First-principles data

formula & case & method & remark & cell spin magnetic moment [Bohr magnetons] & maximum site-projected spin moment [Bohr magnetons] \\
\hline
MoSe$_{2}$ & P dopant on a Se site (P$_{Se}$) in a sheet, 12.5% P substitution & PBE & doubtful: the moment doesn't fit the electron count, so bands are partly filled on this k-mesh & 0.875 & 0.151 \\